Computed values

Within PET-MAD-S 1.6 (machine-learned potential), In₃NAsSb (P3m1) is found to have an incompressibility of 60 GPa. Hf₃Si₃N₈ (C2) was studied in SevenNet-0 (machine-learned potential), where its incompressibility equals 173 GPa.